Simulation summary

wurtzite GaN (P63mc), Be on Ga's site next to In on Ga's site, charge 0, spin 1/2, about C1 symmetry, nucleus: Ga with 4 N at 1.93 to 1.96 Å, 1.94 Å from the atom with the most spin by PBEsol on HSE06 geometries → CQ(⁶⁹Ga) 12.7 MHz, Voronoi spin population of the atom -0.001 electrons
β-Ga2O3, C–Sn defect pair (C_{O}–Sn_{Ga}), charge 0, spin 1/2, on the Ga site with 6 O at a mean 2.00 Å and the O site with 3 Ga at a mean 1.87 Å, about Cs symmetry, nucleus: Ga with 3 O at 1.86 to 1.89 Å and 1 C at 1.87 Å, 1.87 Å from the atom with the most spin, mean of 2 alike by r2SCAN on HSE06 geometries (remark: this charge is never the stable one) → CQ(⁶⁹Ga) -38.5 MHz, Voronoi spin population of the atom 0.007 electrons